Within r²SCAN+U, FrCo(SO₄)₂ (P1̄) is found to have an enthalpy of formation of -1.6 eV/atom.

Within r²SCAN+U+rVV10, VBrCl (P3m1) is found to have a distance between the nearest vanadium and chlorine atoms of 2.52 Å and a distance between the nearest vanadium and bromine atoms of 2.63 Å.

Within r²SCAN shifted to the HSE06 gap, BaCdGaF7 (C2/c) is found to have an energy at which direct absorption first reaches 1 per micrometre of 7.39 eV, a theoretical onset energy in excess of the band gap E_g of 0.53 eV, an energy at which direct absorption first reaches 10 per micrometre of 8.06 eV, an α at 589 nm (direct transitions only) of 0.00 per μm and a limiting efficiency of a 0.5-micrometre-thick solar cell based on the direct absorption spectrum of 0.0 %.

LaMnAs2 (P4/nmm) was studied in r²SCAN, where its mean net atomic charge of La from Bader analysis equals 1.57 e, its mean net atomic charge of Mn from Bader analysis equals 0.61 e and its mean net atomic charge of As from Bader analysis equals -1.09 e.

Within r²SCAN+rVV10, HI₃O₈ (P2₁/c) is found to have a distance to the convex hull of 0.0 meV atom⁻¹, a cohesive energy of 2.85 eV/atom, a density ρ of 5.29 g/cm³ and a formation energy with SOC of -0.381 eV/atom. In the lab, it shows a formation enthalpy of -92.2 kcal/mol (298 K).

Ba₂Zr₆PCl₁₇ (I4/m) was studied in r²SCAN+rVV10, where its basal-plane hole effective mass equals 8.0 mₑ.

Within r²SCAN, CsTlSeO₃ (P3̄m1) is found to have an enthalpy of formation of -1.2 eV/atom.

Sm3GaC (Pm-3m) was studied in r²SCAN, where its electric field gradient V_zz at Ga equals 0.00 ×10²¹ V/m² and its electric field gradient V_zz at C equals 0.00 ×10²¹ V/m².